{"formula": "trigonal Ga2NP", "sg": "P-3m1", "case": "external pressure of 3 GPa", "xc": "PBEsol", "density of states within about 0.2 eV of the Fermi level [states/eV per atom]": 0.255}
{"formula": "rhombohedral Mn2CoAgSb2", "sg": "R3m", "xc": "MACE-MPA-0 (machine-learned potential)", "volume [Å³/atom]": 19}
{"formula": "SnGe4Si", "sg": "C2", "xc": "revPBE", "energy of formation [eV/atom]": 0.2}
{"formula": "rhombohedral PbLa2SnO6", "sg": "R3", "xc": "SevenNet-l3i5 (machine-learned potential)", "energy of formation [eV/atom]": -2.4}
{"formula": "cubic Fe2RuPb", "sg": "Fm-3m", "xc": "SevenNet-l3i5 (machine-learned potential)", "energy of formation [eV/atom]": 0.5}
{"formula": "tetragonal CsP4F13", "sg": "I-4", "xc": "r2SCAN", "calculated band gap [eV]": 5.0}
{"formula": "monoclinic HfMoCN", "sg": "Pm", "xc": "LAK", "remark": "doubtful: it includes the strain energy of another functional's geometry", "energy of formation [eV/atom]": -0.6}
{"formula": "monoclinic Na3AgMnO3", "sg": "Cc", "xc": "PBE+U", "energy of formation [eV/atom]": -1.4}